First-principles data

| formula | system | theory | ZPE correction [eV] | ω_min (harmonic) [cm⁻¹] | largest harmonic wavenumber [cm⁻¹] |
|---|---|---|---|---|---|
| gaseous MoHF5⁺ | doublet, rearranged, cation of: pentafluorohydridomolybdenum | ωB97X-D3(BJ) | 0.578 | 72 | 3895 |